Computed values

MgCd2HgSe4 (space group P3m1)
functional: PET-OMat-S (machine-learned potential)
shear modulus (Hill average): 15.31 GPa
Young's modulus (Hill average): 41.21 GPa
elastic constant C11: 66.36 GPa
elastic constant C12: 37.30 GPa
elastic constant C13: 30.42 GPa
elastic constant C33: 71.56 GPa

rhombohedral Ti2PtNiGe2 (titanium platinum nickel germanide) (space group R3m)
functional: MACE-MPA-0 (machine-learned potential)
shear modulus (Hill average): 56.34 GPa
Young's modulus (Hill average): 150.1 GPa
elastic constant C11: 225.4 GPa
elastic constant C12: 111.7 GPa
elastic constant C13: 105.8 GPa
elastic constant C33: 241.1 GPa

trigonal K3ClBr2 (space group P-3m1)
functional: LDA
shear modulus (Hill average): 10.22 GPa
Young's modulus (Hill average): 26.60 GPa
elastic constant C11: 35.68 GPa
elastic constant C12: 12.32 GPa
elastic constant C13: 18.95 GPa

Ti3NbAlCo (space group Amm2)
functional: PET-OMat-S (machine-learned potential)
shear modulus (Hill average): 36.43 GPa
Young's modulus (Hill average): 99.49 GPa
Poisson's ratio (Hill average): 0.365
longitudinal speed of sound in a polycrystal: 5.494 km/s
transverse speed of sound in a polycrystal: 2.530 km/s
elastic Debye temperature: 339.1 K

monoclinic SnLi2GeSe4 (space group Cm)
functional: SevenNet-0 (machine-learned potential)
remark: doubtful: it relaxed to a cell whose proportions differ from the given one's by over 8%
shear modulus (Hill average): 7.22 GPa
Young's modulus (Hill average): 18.77 GPa
Poisson's ratio (Hill average): 0.301
longitudinal speed of sound in a polycrystal: 2.439 km/s
transverse speed of sound in a polycrystal: 1.302 km/s
elastic Debye temperature: 147.3 K

rhombohedral Pt3Cu4 intermetallic (space group R3m)
functional: PET-OMat-S (machine-learned potential)
shear modulus (Hill average): 69.11 GPa
Young's modulus (Hill average): 184.1 GPa
elastic constant C11: 319.8 GPa
elastic constant C12: 128.1 GPa
elastic constant C13: 120.1 GPa
elastic constant C33: 270.5 GPa

tetragonal AgInSe2 (silver indium selenide) (space group P42/m)
functional: SevenNet-0 (machine-learned potential)
shear modulus (Hill average): 2.00 GPa
Young's modulus (Hill average): 5.26 GPa
elastic constant C11: 8.86 GPa
elastic constant C12: -0.79 GPa
elastic constant C13: 2.24 GPa
elastic constant C33: 25.46 GPa

HfS2 (space group P-3m1), on the lattice of HfSe2
functional: rev-vdW-DF2
shear modulus (Hill average): 17.41 GPa
Young's modulus (Hill average): 39.04 GPa
elastic constant C11: 111.5 GPa
elastic constant C12: 13.03 GPa
elastic constant C13: -1.93 GPa

cubic BaSrNb2O6 (barium strontium niobium oxide) (space group Fm-3m)
functional: MACE-MPA-0 (machine-learned potential)
shear modulus (Hill average): 72.61 GPa
Young's modulus (Hill average): 189.6 GPa
Poisson's ratio (Hill average): 0.306
longitudinal speed of sound in a polycrystal: 6.554 km/s
transverse speed of sound in a polycrystal: 3.468 km/s
elastic Debye temperature: 479.6 K

orthorhombic CuNa2SbS4 (space group Amm2)
functional: MACE-MPA-0 (machine-learned potential)
remark: doubtful: it relaxed to a cell whose proportions differ from the given one's by over 8%
shear modulus (Hill average): 5.62 GPa
Young's modulus (Hill average): 15.80 GPa
Poisson's ratio (Hill average): 0.405
longitudinal speed of sound in a polycrystal: 3.477 km/s
transverse speed of sound in a polycrystal: 1.388 km/s
elastic Debye temperature: 158.9 K

monoclinic Y2Mn2Ga2Si (yttrium manganese gallium silicide) (space group C2/m)
functional: PET-OMat-S (machine-learned potential)
shear modulus (Hill average): 31.54 GPa
Young's modulus (Hill average): 83.15 GPa
Poisson's ratio (Hill average): 0.318
longitudinal speed of sound in a polycrystal: 4.566 km/s
transverse speed of sound in a polycrystal: 2.358 km/s
elastic Debye temperature: 294.4 K

monoclinic Pb8S5Se3 (space group Cm), Cm-ordered, unlike-pair fraction 42%
functional: PET-OMat-S (machine-learned potential)
shear modulus (Hill average): 24.60 GPa
Young's modulus (Hill average): 63.01 GPa
Poisson's ratio (Hill average): 0.281
longitudinal speed of sound in a polycrystal: 3.265 km/s
transverse speed of sound in a polycrystal: 1.803 km/s
elastic Debye temperature: 196.5 K

tetragonal SnSi7 (tin silicide) (space group P-4m2)
functional: PET-OMAD-S (machine-learned potential)
shear modulus (Hill average): 39.70 GPa
Young's modulus (Hill average): 102.0 GPa
elastic constant C11: 140.6 GPa
elastic constant C12: 38.22 GPa
elastic constant C13: 59.08 GPa
elastic constant C33: 116.7 GPa

monoclinic Mn2PtCu8 intermetallic (space group C2/m)
functional: PET-OMat-S (machine-learned potential)
remark: not the ground state
shear modulus (Hill average): 48.73 GPa
Young's modulus (Hill average): 130.5 GPa
Poisson's ratio (Hill average): 0.339
longitudinal speed of sound in a polycrystal: 4.536 km/s
transverse speed of sound in a polycrystal: 2.241 km/s
elastic Debye temperature: 321.4 K

3R-CuScO2
functional: r2SCAN
shear modulus (Hill average): 46.83 GPa
Young's modulus (Hill average): 127.2 GPa
elastic constant C11: 222.0 GPa
elastic constant C12: 72.61 GPa
elastic constant C13: 105.6 GPa

tetragonal SnGe7 (tin germanide) (space group P-4m2)
functional: PBEsol
shear modulus (Hill average): 39.72 GPa
Young's modulus (Hill average): 98.59 GPa
elastic constant C11: 120.4 GPa
elastic constant C12: 26.33 GPa
elastic constant C13: 43.44 GPa
elastic constant C33: 103.8 GPa